Q: What does PBEsol give for the (001) surface of rock-salt InSe (Fm-3m) (11.6 Å film)?
A: The density of states within about 0.2 eV of the Fermi level is 0.400 states/eV per atom.

Task: estimate the PBEsol result for a (100) slab of orthorhombic ordered Cd0.2Hg0.2Zn0.6Se (Imm2, No. 44) (film thickness 8.2 Å).
Answer: ionization energy 5.44 eV

Task: estimate the PBEsol result for a neutral In(P) center (site 3 of 3) in trigonal AlIn5N3P3 (P3m1, No. 156) (36-atom supercell).
Answer: density of states within about 0.4 eV of the Fermi level 0.161 states/eV per atom

Task: estimate the r2SCAN+rVV10 result for a neutral O vacancy (next to 1 Mg, 2 Sn and 1 Zn) in Mg2SnZnO4 (Pm) (32-atom cell, from the pure elements).
Answer: formation energy 4.25 eV

Q: What does HISS give for the (100) surface of Ag2CuSbTe4 (I-42m) (15.5 Å film) (remark: doubtful: it includes the strain energy of another functional's geometry)?
A: The surface energy is 0.42 J/m2.

Q: What does PBEsol give for a (110) slab of NaCl-type BaPo (film thickness 12.5 Å)?
A: The electron affinity is 2.72 eV.

Q: What does GW (G₀W₀@r2SCAN) give for a Zr(Y) center in monoclinic InYGeS4 (P21, No. 4) (on 1 of 4 sublattice sites)?
A: The computed widest gap near the Fermi level is 1.716 eV and the computed gap between filled and empty levels is 0.848 eV.

Task: estimate the PBEsol result for a neutral S(W) center in a sheet of ordered W0.5Mo0.5S1.5Se0.5 (36-atom supercell) (remark: doubtful).
Answer: ionization energy 5.38 eV

Q: What does HSE06 give for a S(O) center in tetragonal Rb2Cs2OBr2 (I4/mmm, No. 139) (on 1 of 5 sublattice sites)?
A: The computed widest gap near the Fermi level is 2.074 eV and the computed gap between filled and empty levels is 2.074 eV.

Q: What does r2SCAN give for orthorhombic BiAg3Te4 (Pmn21, No. 31)?
A: The density of states within about 0.4 eV of the Fermi level is 0.597 states/eV per atom.

Task: estimate the PBEsol result for the (100) surface of HfAgGe2 (P4/nmm) (9.6 Å film).
Answer: surface energy 1.69 J/m2

Q: What does r2SCAN give for a neutral v(Si) center in orthorhombic Ga2V5Si (Fmmm, No. 69) (32-atom supercell)?
A: The mean outward shift of the defect site's first shell of neighbours is 0.002 Å and the largest shift of a host atom is 0.078 Å.

Task: estimate the r2SCAN result for Sr4PSbCl2 (P2/m).
Answer: volume 32.6 Å³/atom

Task: estimate the r2SCAN+D3(BJ) result for a neutral Te vacancy in Ti3Te2 (I4/mmm) (45-atom cell).
Answer: density of states within about 0.4 eV of the Fermi level 0.819 states/eV per atom

Task: estimate the MS0 result for a (11-20) slab of hexagonal Pt2SrSi (P6222, No. 180) (film thickness 7.2 Å).
Answer: density of states within about 0.2 eV of the Fermi level 0.480 states/eV per atom

Task: estimate the HSE12 result for monoclinic Al3NiRu4Ge2 (C2/m, No. 12).
Answer: density of states within about 0.4 eV of the Fermi level 0.124 states/eV per atom

Q: What does r2SCAN+rVV10 give for V3Mn2Al2 (R-3m) (remark: doubtful)?
A: The density of states within about 0.4 eV of the Fermi level is 0.671 states/eV per atom, the spin polarisation near the Fermi level is 14.29 % and the largest spin moment on one atom is 2.769 μB.

Task: estimate the r2SCAN+D3(BJ)-ATM result for a (010) slab of orthorhombic Rh2SrB2 (Fddd, No. 70) (film thickness 9.3 Å).
Answer: work function 3.81 eV

Task: estimate the HSE12 result for a (100) slab of orthorhombic MnMg2Se3 (Imm2, No. 44) (film thickness 8.4 Å) (remark: not the ground state).
Answer: net magnetic moment 0.83 μB/atom

Q: What does HSE06 give for a (110) slab of tetragonal Al4Cu3Mn (P4/mmm, No. 123) (film thickness 4.1 Å) (remark: doubtful)?
A: The spin polarisation near the Fermi level is -14.64 %.

Task: estimate the SOGGA result for monoclinic ordered Hf0.5Ti1.5CN (C2/m, No. 12).
Answer: density of states within about 0.4 eV of the Fermi level 0.335 states/eV per atom

Task: estimate the HSE06 result for a Pt(Pd) center (12-fold site) in tetragonal AgPd5Si (P4/mmm, No. 123) (on 1 of 20 sublattice sites).
Answer: substitution energy 0.29 eV

Task: estimate the rVV10 result for a neutral V(Pt) center (site 2 of 2) in trigonal ordered TiPtS0.5Se3.5 (P3m1, No. 156) (pure-element reservoirs, 36-atom supercell).
Answer: formation energy 2.98 eV

Q: What does r2SCAN+SOC give for an Ag(Sc) center in trigonal Sc2C (P-3m1, No. 164) (on 1 of 18 sublattice sites)?
A: The substitution energy is 1.78 eV.